DFT results

Q: What does r2SCAN give for the H_i^0 defect in B4GaP5 [#160] (supercell of 30 atoms)?
A: The N(E) within ~0.4 eV of E_F is 0.084 states/eV per atom.

Task: estimate the HSE12 result for the Pb_Sn defect (site 1 of 2) in Mg2Sn5 [#127] (10% Pb substitution) (remark: doubtful).
Answer: N(E) within ~0.4 eV of E_F 0.372 states/eV per atom

Q: What does r2SCAN give for the Va_V^0 defect in PtV3Zr2 [#194] (supercell of 36 atoms)?
A: The N(E) within ~0.4 eV of E_F is 0.967 states/eV per atom.

Task: estimate the PBEsol result for the Mo_V defect (site 2 of 3) in IrV7 [#139] (1 in every 28 substituted).
Answer: N(E) within ~0.4 eV of E_F 0.908 states/eV per atom

Task: estimate the r2SCAN+SOC result for the Ga_Ge defect in GeLa [#62] (25% Ga substitution).
Answer: N(E) within ~0.4 eV of E_F 0.774 states/eV per atom

Q: What does r2SCAN give for the Va_Ti^0 defect (site 2 of 4) in BiInTi6 [#38] (supercell of 32 atoms)?
A: The N(E) within ~0.4 eV of E_F is 1.192 states/eV per atom.

Task: estimate the MS0 result for Mo2NbW3 [#74].
Answer: N(E) within ~0.4 eV of E_F 0.450 states/eV per atom

Task: estimate the HSE06 result for the Ge_Ga defect (site 4 of 5) in Al3Ga5N5P3 [#156] (1 in every 15 substituted).
Answer: N(E) within ~0.4 eV of E_F 0.076 states/eV per atom

Task: estimate the BEEF-vdW result for La6As2SbP3 [C2/m].
Answer: N(E) within ~0.4 eV of E_F 0.168 states/eV per atom

Q: What does r2SCAN+D3(BJ)+SOC give for Sc3Au3Zn2Sn [Amm2]?
A: The N(E) within ~0.4 eV of E_F is 0.409 states/eV per atom.

Task: estimate the r2SCAN result for Zr substituting for Ti in Sc4TiIr5 [P4/mmm] (1 in 4).
Answer: N(E) within ~0.4 eV of E_F 0.428 states/eV per atom

Task: estimate the r2SCAN result for the In_Mg^0 defect in HfInMg2 [#123] (supercell of 32 atoms).
Answer: N(E) within ~0.4 eV of E_F 0.391 states/eV per atom

Task: estimate the v2-sregTM result for ZrMo6P4 [P-6m2].
Answer: N(E) within ~0.4 eV of E_F 0.671 states/eV per atom

Task: estimate the HSE06 result for Ge4HfTi6Zr [#38].
Answer: N(E) within ~0.4 eV of E_F 0.746 states/eV per atom and ΔE_mix vs. I4mm ZrTi3Ge2 and I4mm HfTi3Ge2 0.065 meV per atom

Q: What does HISS give for Pb substituting for Bi in Sc5SnBi4 [I4/m] (1 in 12)?
A: The N(E) within ~0.4 eV of E_F is 0.263 states/eV per atom.

Task: estimate the r2SCAN-L result for AsRhTi [#62] (remark: doubtful: the average over energy may be far from the value at the Fermi level itself, and can even change the other way).
Answer: N(E) within ~0.4 eV of E_F 0.465 states/eV per atom

Task: estimate the HSE03 result for the Sr_Ca defect in CaIr2Sn2 [#67] (1 in every 6 substituted).
Answer: N(E) within ~0.4 eV of E_F 0.404 states/eV per atom

Task: estimate the HSE06 result for the Va_In^0 defect in InNb2 [#139] (supercell of 27 atoms).
Answer: N(E) within ~0.4 eV of E_F 0.597 states/eV per atom

Q: What does PBEsol give for the Sn_Ga defect in Al7GaSr2 [#115] (1 in every 4 substituted)?
A: The N(E) within ~0.4 eV of E_F is 0.288 states/eV per atom.

Task: estimate the r2SCAN+D3(BJ) result for the Au_Pt defect (site 1 of 2) in D024 Pt3Ti [#194] (1 in every 24 substituted).
Answer: N(E) within ~0.4 eV of E_F 0.527 states/eV per atom

Q: What does r2SCAN give for a neutral Ru vacancy (site 2 of 3) in TiRu3P2 [Pmc21] (24-atom cell)?
A: The N(E) within ~0.4 eV of E_F is 0.550 states/eV per atom.

Task: estimate the HISS result for Ni substituting for Cr in WCrMn4 [F-43m] (1 in 4).
Answer: N(E) within ~0.4 eV of E_F 0.642 states/eV per atom

Task: estimate the r2SCAN result for the Ga_Al defect in AlSc2 [#194] (1 in every 12 substituted).
Answer: N(E) within ~0.4 eV of E_F 1.016 states/eV per atom

Task: estimate the mTASK result for Al8CaMn4 [#71] (remark: not the ground state; doubtful).
Answer: N(E) within ~0.4 eV of E_F 0.577 states/eV per atom